Calculated properties

- CdZn5Se6 (space group Cm), Te substituting for Se (site 1 of 6), 1 in 18: HSE06 (remark: doubtful: it includes the strain energy of another functional's geometry) energy of substitution 0.5 eV
- CdNaK2F6 (space group I4/m), (100)-oriented surface, 12.0 Å film: r²SCAN (remark: doubtful: the average over energy may be far from the value at the Fermi level itself, and can even change the other way) density of states within about 0.2 eV of the Fermi energy 1.154 states/eV per atom
- CaFeTeO6 (space group P312), neutral H interstitial, 27-atom cell: r²SCAN maximum host-atom displacement Δr_max 0.136 Å
- Ti2Zr2Hf3N7 (space group C2/m): PBEsol density of states within about 0.4 eV of the Fermi energy 0.381 states/eV per atom, arithmetic mean of the Voigt and Reuss shear moduli 170.5 GPa, polycrystalline Young's modulus (Hill) 424.3 GPa, isotropic Poisson ratio (VRH) 0.244